Calculated properties

ωB97M-V//r²SCAN+rVV10 gives a full inhibitor layer of trimethoxy(phenyl)silane (bound by SiPh(OMe)3 + H* → SiC8H11O2* + CH4O) on non-crystalline Al2O3 with 7.2 surface OH groups per square nanometer (A = 1.11 nm², θ = 1.8 molecules nm⁻²) (remark: r2SCAN+rVV10 missed its lab check on layers' densities and losses; one patch of a glass that a learned potential made; sensitive to the site; the full layer is bonded otherwise than a lone molecule; the slab has a lower form) a mean reaction energy per molecule of -1.17 eV. r²SCAN+rVV10 gives a full inhibitor layer of aniline (bound by aniline → C6H6N* + ½ H2) on pristine Ru(10-10) (A = 0.92 nm², θ = 3.3 molecules nm⁻²) (remark: this method missed its lab check on layers' densities and losses; this form may be reached only by further steps) a mean reaction energy per molecule of -2.23 eV. rev-vdW-DF2//r²SCAN+rVV10 gives a full inhibitor layer of 1-hexene (bound by BuCHCH2 → C6H11* + ½ H2) on pristine TiN(100) (A = 1.78 nm², θ = 3.4 molecules nm⁻²) (remark: r2SCAN+rVV10 missed its lab check on layers' densities and losses; its electronic state is in doubt; the full layer is unfavourable at 200 °C and 100 Pa; this layer may not form) a mean reaction energy per molecule of -0.40 eV. HSE06-D3(BJ)//r²SCAN+rVV10 predicts that a full inhibitor layer of butanethiol (bound by BuSH + OH* → C4H9S* + H2O) on hydroxylated monoclinic HfO2(-111) surface with 2.3 terminal and 2.3 bridging OH groups per nm² (A = 1.31 nm², θ = 3.8 molecules nm⁻²) (remark: r2SCAN+rVV10 missed its lab check on layers' densities and losses; the full layer is unfavourable at 200 °C and 100 Pa) has a mean reaction energy per molecule of -0.46 eV. r²SCAN+rVV10 predicts that a full inhibitor layer of ethanol (bound by EtOH → C2H5O* + ½ H2) on bare cubic TaN(100), distorted (1.54 nm² cell, 7.8 molecules per nm²) (remark: this method missed its lab check on layers' densities and losses; its electronic state is in doubt) has a mean reaction energy per molecule of -1.93 eV. r²SCAN+rVV10 gives a full inhibitor layer of aniline (bound by aniline → C6H6N* + H*) on clean (111) face of CoSi2 exposing a Si-Co-Si triple layer (A = 1.10 nm², θ = 3.6 molecules nm⁻²) (remark: this method missed its lab check on layers' densities and losses) a mean reaction energy per molecule of -1.67 eV. rev-vdW-DF2//r²SCAN+rVV10 predicts that a full inhibitor layer of aniline (bound by aniline → C6H6N* + ½ H2) on Mo(110)-(2×1)-O (0.5 ML, threefold hollow sites) (A = 1.82 nm², θ = 3.9 molecules nm⁻²) (remark: r2SCAN+rVV10 missed its lab check on layers' densities and losses) has a mean reaction energy per molecule of -1.10 eV. optB88-vdW//r²SCAN+rVV10 gives a full inhibitor layer of (tert-butyl)(dimethylamino)dimethylsilane (bound by SiMe2(tBu)(NMe2) → SiC8H20N* + ½ H2) on pristine W(110) (A = 1.48 nm², θ = 2.0 molecules nm⁻²) (remark: r2SCAN+rVV10 missed its lab check on layers' densities and losses; its electronic state is in doubt) a mean reaction energy per molecule of -1.26 eV.